Within the study of a defect (r2SCAN, against HSE06's band edges), a substitutional nickel impurity at the copper site (Ni_Cu) in Li3CuS2 in I-42d, tetragonal is found to have a defect's formation energy in mid-gap, under the growth that favours it of 0.96 eV.
Sc3ZrRh4SbTe3(110) surface in P-43m, cubic was studied in r²SCAN (remark: may be polar), where its surface energy equals 1.24 J/m².
Within r²SCAN, WMoCo2B2 in Pmn2_1, orthorhombic is found to have a bulk modulus of 343 GPa.
Within r2SCAN+rVV10, NbTeSeI2 in P-1, triclinic is found to have a formation energy of -0.58 eV per atom.
Li3Sr2SbO6 in Fddd, orthorhombic was studied in r²SCAN, where its formation energy equals -2.28 eV per atom.
Y3AuO6 in C2/m, monoclinic was studied in r²SCAN, where its magnetic moment equals 0.00 μB per atom.
Ti3AlN(001) surface in Cmcm, orthorhombic was studied in r²SCAN, where its surface energy equals 2.13 J/m².
Mo5OsSi12 in C2/m, monoclinic (compare: mixture) was studied in RPBE, where its volume in RPBE equals 13.68 Å³ per atom and its formation energy in RPBE equals -0.397 eV per atom.
Within r²SCAN, Cs2Rb2Ge4Ta2O15 in C2 is found to have a formation energy of -2.26 eV per atom.
Within r²SCAN, FeGe in P4/mmm, tetragonal is found to have a formation energy of 0.30 eV per atom.
Sm3SbO7 in Cmcm, orthorhombic was studied in r²SCAN, where its formation energy equals -3.17 eV per atom.
Zr7Sn2N6 in P-3m1 was studied in r²SCAN (remark: the magnetic order is undecided), where its largest atomic moment equals 0.07 μB, its magnetisation equals 0.03 T and its size of the spin polarisation at Fermi level equals 32 %.